DFT results

Crystal & System & Functional & Remark & Shortest bond length Zn-F [Å] & Longest bond length Zn-F [Å] & Bond length Zn-O [Å] & Bond length Zn-Cl (to the adsorbate) [Å] \\
\hline
fluorinated wurtzite ZnO(10-10), with 11.9 F per nm² & surface Zn atom (bonded to 2 F and O, and to Cl of the adsorbate; 1.3 Å below the adsorbate-free surface's top heavy atom) beside reacted HCl (split into Cl (on Zn) and H (on O)), coverage 0.75 per nm² & r2SCAN+rVV10 & the surface is metastable, as it has a lower form; other products may be lower & 1.89 & 1.96 & 2.00 & 2.28 \\